{"formula": "Ta2ScLuO8", "sg": "P2, #3", "case": "Ta-site Mo (site 2 of 2), 1 out of 4", "xc": "HSE06 hybrid DFT", "calculated E_LUMO − E_HOMO [eV]": 2.168, "total spin moment per cell [μB]": 1, "maximum site-projected spin moment [μB]": 0.862}
{"formula": "Ni5Pd(10-10) surface", "sg": "P-3m1, #164", "case": "d_slab = 11.0 Å", "xc": "HSE06 hybrid DFT", "work function [eV]": 4.36}
{"formula": "NiRhBa2(11-20) surface", "sg": "R3m, #160", "case": "d_slab = 8.5 Å", "xc": "HISS", "magnetic moment per atom [Bohr magnetons per atom]": 0.26}
{"formula": "MnMoNbTa", "sg": "F-43m, #216", "case": "neutral Mn vacancy, supercell size: 32 atoms", "xc": "r2SCAN meta-GGA", "density of states within about 0.4 eV of the Fermi energy [states/eV per atom]": 0.734}
{"formula": "Cd2Ho", "sg": "P6/mmm, #191", "xc": "GAM", "density of states within about 0.2 eV of the Fermi energy [states/eV per atom]": 4.199, "average Fermi velocity [10⁵ m/s]": 0.859, "spin polarization near the Fermi level [%]": -84.81, "maximum site-projected spin moment [μB]": 3.326}
{"formula": "Rh8ReNb7", "sg": "I4/mmm, #139", "case": "middle dopant–dopant configuration", "xc": "MS0", "density of states within about 0.4 eV of the Fermi energy [states/eV per atom]": 0.709}
{"formula": "ThFr2I6", "sg": "P-3m1, #164", "xc": "DFT-LDA", "calculated band gap [eV]": 3.10}
{"formula": "Sc3As2S(010) surface", "sg": "Immm, #71", "case": "d_slab = 5.3 Å", "xc": "r2SCAN meta-GGA", "E_surf [J m-2]": 0.71}
{"formula": "CrCaP2O7", "sg": "P-1, #2", "case": "neutral O vacancy (site 2 of 7), supercell size: 44 atoms", "xc": "HSE06 hybrid DFT", "remark": "not the ground state", "mean radial displacement of the defect's first coordination shell (positive outward) [Å]": -0.205, "largest displacement magnitude among host-lattice atoms [Å]": 0.215}
{"formula": "Zn2Cu3Mg", "case": "film, in (10-10) orientation,, ~11 Å thick", "xc": "GGA-PBEsol", "density of states within about 0.2 eV of the Fermi energy [states/eV per atom]": 0.368}
{"formula": "Ga2Al5As7", "sg": "Cm", "xc": "HSE06 hybrid DFT", "calculated maximum bandgap in the neighbourhood of the Fermi energy [eV]": 2.092, "calculated E_LUMO − E_HOMO [eV]": 2.092}
{"formula": "Pt2FeTa(100) surface", "sg": "I4/mmm, #139", "case": "d_slab = 5.7 Å", "xc": "v2-sregTM", "density of states within about 0.2 eV of the Fermi energy [states/eV per atom]": 0.948, "spin polarization near the Fermi level [%]": -9.56, "maximum site-projected spin moment [μB]": 2.982}
{"formula": "Ba4SeTe3", "sg": "Cmmm, #65", "xc": "GGA-PBEsol", "calculated maximum bandgap in the neighbourhood of the Fermi energy [eV]": 1.475, "calculated E_LUMO − E_HOMO [eV]": 1.475}
{"formula": "Zn2Ag2Ba", "sg": "I4/mmm, #139", "xc": "GGA-PBEsol", "density of states within about 0.4 eV of the Fermi energy [states/eV per atom]": 0.495}
{"formula": "CePt", "sg": "Cmcm", "case": "(110) surface, 7.2 Å film", "xc": "GGA-PBEsol", "work function [eV]": 2.39}
{"formula": "Ta2Y2C3(001) surface", "sg": "C2/m, #12", "case": "d_slab = 10.9 Å", "xc": "GGA-PBEsol", "density of states within about 0.2 eV of the Fermi energy [states/eV per atom]": 0.523}
{"formula": "ZrSnCl6", "sg": "R-3, #148", "case": "neutral Sn vacancy, supercell size: 32 atoms", "xc": "HSE06 hybrid DFT", "remark": "doubtful", "calculated maximum bandgap in the neighbourhood of the Fermi energy [eV]": 1.411}
{"formula": "GaRu4Nb3", "sg": "R-3m, #166", "case": "neutral antisite Nb on the Ga sublattice, 32-atom supercell, elemental reference states", "xc": "r2SCAN meta-GGA", "formation energy E_f [eV]": 1.49}
{"formula": "In2Nb5Ta", "sg": "I4/mmm, #139", "xc": "HISS", "mean atomic volume [A^3/atom]": 18.6}
{"formula": "PtCo", "sg": "P21/m, #11", "xc": "PBEsol+DMFT", "calculated band gap [eV]": 0.00, "measured": "PtCo (phase not stated): band gap 0 eV (metallic, no gap)"}
{"formula": "Zn2CdMgSe4(010) surface", "sg": "Cm, #8", "case": "d_slab = 6.2 Å", "xc": "DFT-LDA", "electron affinity (EA) [eV]": 4.01}
{"formula": "Co3AuSn2", "sg": "P-3m1", "case": "(10-10) surface, 7.5 Å film", "xc": "r2SCAN+rVV10", "magnetic moment per atom [Bohr magnetons per atom]": 0.93}
{"formula": "Cu2YMg4(10-11) surface", "sg": "R-3m, #166", "case": "d_slab = 4.1 Å", "xc": "DFT-LDA", "remark": "doubtful: it includes the strain energy of another functional's geometry", "E_surf [J m-2]": 1.08}
{"formula": "hexagonal GaInO3", "sg": "P63/mmc, #194", "case": "Ga-site Re, doped with 12.5% rhenium", "xc": "GGA-PBEsol", "remark": "doubtful: the moment doesn't fit the electron count, so bands are partly filled on this k-mesh", "calculated maximum bandgap in the neighbourhood of the Fermi energy [eV]": 1.405, "calculated E_LUMO − E_HOMO [eV]": 0.000, "measured": "undoped GaInO3 (β-Ga2O3 type, C2/m): band gap 3.3 eV (approximate)"}